Simulation summary

| formula | case | method | remark | ΔE‡ for motion of the undefected domain wall, same area of wall [eV] |
|---|---|---|---|---|
| Al on the Hf sublattice at the 180° domain boundary on (010) in polar orthorhombic HfO₂ (Pca2_1, No. 29) | defect of charge -1 at (0, 0, 0) in paraelectric parent coordinates, one per 53 Å² of Pbca-like wall, tetragonal pattern inverted, polar layers unshifted, oxygen traversing the cation plane as the wall advances | LDA on r2SCAN+rVV10 geometries | not checked against measurements | 0.840 |